tetragonal platinous sulfide (-2.4% biaxial strain in (110), no Poisson relaxation) was studied in r2SCAN (remark: without LO-TO splitting), where its highest-frequency Γ mode without LO–TO splitting equals 518 cm⁻¹.

Within r2SCAN, Hg4SeTe3 (Pm) (remark: without LO-TO splitting) is found to have a highest-frequency Γ mode without LO–TO splitting of 158 cm⁻¹.

Within r2SCAN, calcium trisulfide (CaS3) (Aea2) (remark: without LO-TO splitting) is found to have a highest-frequency Γ mode without LO–TO splitting of 495 cm⁻¹.

Ti2Pt2GeSi (R3m) (-3% biaxial strain in the (0001) plane, other dimensions held) was studied in PBEsol (remark: without LO-TO splitting), where its highest-frequency Γ mode without LO–TO splitting equals 353 cm⁻¹.

In3GaAl2N6 (P3m1) was studied in PET-MAD-S 1.6+D3(BJ) (machine-learned potential) (remark: without LO-TO splitting), where its highest-frequency Γ mode without LO–TO splitting equals 810 cm⁻¹.

Within PBEsol, titanium monosilicide (TiSi) (P4/mmm) (remark: without LO-TO splitting) is found to have a highest-frequency Γ mode without LO–TO splitting of 364 cm⁻¹.

TlAsSe2 (R3m) (in the unit cell of TlAsTe2) was studied in MACE-MPA-0 (machine-learned potential) (remark: without LO-TO splitting), where its highest-frequency Γ mode without LO–TO splitting equals 201 cm⁻¹.

Within PBEsol, LaTiAu2Ga (I-4m2) (remark: without LO-TO splitting) is found to have a highest-frequency Γ mode without LO–TO splitting of 212 cm⁻¹.